First-principles data

Formula & Case & Functional & Remark & E$_{th}$ (thermochemical, 0 K) [eV] \\
\hline
the gas-phase dissociative electron attachment e⁻ + MoCl(NCMe)2 → MoCl(NCMe)⁻ (rearranged) + MeCN & NCMe: acetonitrile & B2GP-PLYP-D3(BJ)//ωB97X-D3(BJ) & not checked against measurements & 0.65 \\